Computed values

Task: estimate the r2SCAN result for the (10-11) surface of Y10Ga3Sb3 (P-62m) (ending in half a plane of YGa over YSb).
Answer: work function φ 3.2 eV

Task: estimate the r2SCAN result for La2OSc2Sn2(101) (I4/mmm, No. 139) (La-terminated, with Sn beneath).
Answer: work function φ 2.7 eV